DFT results

formula & space group & system & theory & result & measured \\
\hline
hexagonal tungsten(VI) oxide & P6/mmm & - & GGA-PBE & formation enthalpy -2.1 eV atom⁻¹ & WO3 (α): formation enthalpy -842.9 kJ/mol (298 K) \\
HfSnS2Se2 & Pm & at 1 GPa & rev-vdW-DF2 & calculated electronic band gap 0.0 eV & - \\
InB2N2Sb & Cm & - & GGA-PBEsol & density ρ 4.982 g/cm3; avg. NN distance rNN 1.723 angstrom; lattice parameter a 9.703 angstrom; b 2.630 angstrom; cell parameter along the c axis 7.763 angstrom; angle β between the conventional lattice vectors a and c 105.7 deg & - \\
CdCuAl4O8 & F-43m & - & DFT-LDA & net spin moment 0.1 μB per atom & - \\